Calculations on a Cl atom (in Cl5W; bonded to W; one of 3 alike) of reacted WCl6 (split into Cl5OW (with O from the slab, on Al) and Cl (on Al)) on bare α-Al2O3(0001) (coverage 0.73 per nm²) with r²SCAN+rVV10 (remark: other products may be lower) yield a bond length Cl-W of 2.27 Å and a height above the adsorbate-free surface's top heavy atom of 1.9 Å.